{"compound": "free-standing monolayer WS2 (2H) under 2% biaxial compression", "method": "r²SCAN+rVV10", "remark": "such values missed their lab check", "VBM w.r.t. vacuum [eV]": -5.87}
{"compound": "one Sn atom on a free-standing trigonal-prismatic (1H) MoS₂ monolayer with two adjacent S top-bottom pairs missing", "method": "HSE06+rVV10 on r²SCAN+rVV10 geometries", "remark": "the same calculation in r2SCAN+rVV10 missed its lab check", "ΔETS for atom permeation, referenced to the gas-phase atom [eV]": -2.15, "ΔETS for passing through the sheet (ref. adatom on pristine sheet) [eV]": -0.99}
{"compound": "H interstitial near the m-HfO₂(001)/a-SiO₂ interface", "system": "1.6 Å into the amorphous SiO2 from interface 1, bonded to 1 O at charge +1, bonded to 1 Si at charge -1, Fermi level at the VBM of monoclinic HfO2, against H2 molecules", "method": "DFT-r2SCAN", "remark": "one site in one model; includes a wider rearrangement of the stack; not checked against measurements", "ΔEf, charge state -1 [eV]": 3.74}
{"compound": "amorphous oxide with a metal composition of In:Ga:Zn = 1:4:1", "system": "Ga atom (with a share of the trapped electrons; neighbours O at 1.91, 1.99, 2.05 and 2.06 Å; nearest metal Ga at 2.51 Å; 1.42 Å from the defect) at an O vacancy (charge 0; the missing O was bonded to 3 Ga; nearest metals Ga at 1.4 Å, Ga at 1.6 Å, Ga at 2.1 Å, Ga at 2.8 Å and Ga at 3.4 Å)", "method": "HSE06 ΔSCF on r²SCAN geometries", "remark": "not checked against measurements; a learned potential made the glass", "Ga 2p core-level shift (CLS) from the mean Ga binding energy in the pristine film [eV]": -0.43}